Calculated properties

compound; symmetry; method; V/N [Å³/atom]
monoclinic Ce2RhIr intermetallic; P2_1/m, monoclinic; r2SCAN; 22
triclinic C13H9ClO2; P-1, triclinic; r²SCAN+rVV10; 10
monoclinic rubidium lead plutonium bromide RbPb2PuBr8; P2/m, monoclinic; r²SCAN+rVV10; 37
Hf2AlGe; P21/m; r2SCAN; 18